With PBEsol, we obtain for ScHf₄Mo₄Sn₃B₁₂ (space group P-3m1) a net moment of 0.00 μB per atom.
With r2SCAN, we obtain for Pd₅PtSnSi₂ (space group Pm) a net moment of 0.00 μB per atom.
Calculations on Ta₄C₃ (space group Pm-3m) with r2SCAN yield a net moment of 0.00 μB per atom.
With r2SCAN, we obtain for Fe4Ga2B (space group I4/mcm) a net moment of 1.39 μB per atom.
Calculations on LaBO₃ (space group R3m) with r2SCAN+rVV10 yield a net moment of 0.00 μB per atom.
Calculations on Y2Ru2In (space group P4/mbm) with r2SCAN yield a net moment of 0.00 μB per atom.
With r2SCAN, we obtain for Cr₂Zr₂TiO₁₂ (space group P-1) a net moment of 0.00 μB per atom.
With r2SCAN, we obtain for CsCuHfSe₃ (space group Cmcm) a net moment of 0.00 μB per atom.